Calculated properties

The band of the symmetric C-H stretch of CH2 bonded to C and N (the lower in wavenumber of 2 such; one mode per cell) at the reacting site before the step (O)2Hf(NEtMe)2* + H2O → (O)2Hf(NEtMe)(OH)* + HNEtMe (earlier: Hf(NEtMe)4 binds at O-H and loses NEtMe as HNEtMe, then the grafted group loses NEtMe as HNEtMe to another O-H) on amorphous SiO2 surface model (OH coverage = 4.1 nm⁻²) (cell covering 1.5 square nanometres) was studied in GGA-PBEsol (remark: not checked against measurements; one small patch, and a learned potential made the glass; rough, from few k-points), where its per-cell infrared absorption intensity summed over x and y in the surface plane equals 32 km/mol.